* Ti$_{2}$GeO in #65, using the Ti$_{2}$SnO cell parameters: PBEsol near-Fermi-level density of states (DOS, window half-width ≈ 0.2 eV) 0.393 states/eV per atom, mean Fermi velocity ⟨v$_{F}$⟩ 3.512 10⁵ m/s
* WPCl in #187: PBE+D3(BJ) near-Fermi-level density of states (DOS, window half-width ≈ 0.2 eV) 0.640 states/eV per atom